Computed values

ZrSi$_2$ (zirconium disilicide) (space group Cmcm, orthorhombic), Ru$_{\mathrm{Zr}}$ by r²SCAN -> Bader charge on Ru -0.90 e, Ru site moment, m(Ru) 0 μ_B, Ω$_{rel}$ -5.0 Å³, shortest ruthenium-silicon distance 2.39 Å